formula	symmetry	method	remark	energy of mixing from Ga3ScO6 and Ga3AlO6 in the R-3 structure [meV/atom]
AlScGa₆O₁₂	R-3, No. 148	DFT-LDA	doubtful: it includes the strain energy of another functional's geometry	-6.817